Calculated properties

r2SCAN+rVV10 gives the rubidium potassium scandium bromide Rb₂KScBr₆ [C2/m] a nearest neighbours (Sc–Br) of 2.64 Å, a nearest neighbours (K–Br) of 3.14 Å and a nearest neighbours (Rb–Br) of 3.44 Å. r²SCAN predicts that SrCaY2 [P4mm] has a nearest neighbours (Y–Y) of 3.49 Å, a nearest neighbours (Ca–Y) of 3.74 Å and a nearest neighbours (Sr–Sr) of 3.86 Å. r²SCAN predicts that Gd2YNi3Al3 [Amm2] has a nearest neighbours (Ni–Al) of 2.55 Å, a nearest neighbours (Gd–Ni) of 2.87 Å and a nearest neighbours (Y–Ni) of 2.87 Å. r²SCAN predicts that the lanthanum rhodium silicide LaRhSi [P2₁/c] has a nearest neighbours (Rh–Si) of 2.34 Å and a nearest neighbours (La–Rh) of 2.87 Å. r²SCAN gives the strontium indium rhodium oxide Sr₂InRh₃O₈ [R3m] a nearest neighbours (Rh–O) of 2.03 Å, a nearest neighbours (In–O) of 2.09 Å and a nearest neighbours (Sr–O) of 2.26 Å. r2SCAN+rVV10 gives BaSbP [P2₁/m] a nearest neighbours (P–P) of 2.34 Å, a nearest neighbours (Sb–Sb) of 2.87 Å and a nearest neighbours (Ba–P) of 3.32 Å. r²SCAN gives ScCoPdAl [F-43m] a nearest neighbours (Co–Al) of 2.68 Å, a nearest neighbours (Sc–Co) of 2.68 Å and a nearest neighbours (Sc–Pd) of 2.68 Å. r²SCAN gives intermetallic SrMg₆Al₂ [P4/mmm] a nearest neighbours (Al–Al) of 2.62 Å, a nearest neighbours (Mg–Al) of 2.83 Å, a nearest neighbours (Mg–Mg) of 3.15 Å and a nearest neighbours (Sr–Al) of 3.56 Å. r²SCAN gives intermetallic ZrNiAl [P6̄2m] a nearest neighbours (Ni–Al) of 2.44 Å and a nearest neighbours (Zr–Ni) of 2.71 Å. r²SCAN predicts that intermetallic Sc₃Cu₇Zn₂ [R3̄m] has a nearest neighbours (Cu–Cu) of 2.46 Å, a nearest neighbours (Cu–Zn) of 2.49 Å, a nearest neighbours (Sc–Cu) of 2.85 Å and a nearest neighbours (Sc–Zn) of 2.89 Å. r²SCAN predicts that CuAgZn3 [Pnma] has a nearest neighbours (Cu–Zn) of 2.51 Å and a nearest neighbours (Ag–Zn) of 2.66 Å. r2SCAN+rVV10 gives C₃₂H₂₂Cl₂N₂O₄Pd [P1̄] a nearest neighbours (Pd–Cl) of 2.32 Å.